At the r²SCAN+rVV10 on rescaled rev-vdW-DF2 geometries level, an interstitial hydrogen impurity just beneath the (0001) face of titanium (1.9 H atoms/nm², lowest-energy site 2.15–4.3 Å below the surface) (remark: the same calculation in rev-vdW-DF2 missed its lab check on pure metals; magnetic, but relaxed without spin) shows an energy referenced to hydrogen adsorbed on the surface of 0.64 eV.
According to BEEF-vdW on rescaled rev-vdW-DF2 geometries, subsurface interstitial H under the TiN(100) surface (the most weakly bound atom of an adsorbed layer of 9.8 H atoms/nm² (7 per cell), with the others left on the surface, most stable site up to 2.15 Å deep) (remark: the same calculation in rev-vdW-DF2 missed its lab check on pure metals; metastable, as a structure with two adatoms bonded lies lower; reference state: metastable, as a structure with two adatoms bonded lies lower) has an energy referenced to hydrogen adsorbed on the surface of 0.80 eV.
At the RPBE on rescaled rev-vdW-DF2 geometries level, subsurface interstitial H under the Pd(111) surface (the most weakly bound atom of an adsorbed layer of 10.1 H atoms/nm² (6 per cell), with the others left on the surface, most stable site 2.15 to 4.3 Å deep) (remark: the same calculation in rev-vdW-DF2 missed its lab check on pure metals) shows an energy referenced to hydrogen adsorbed on the surface of 0.40 eV.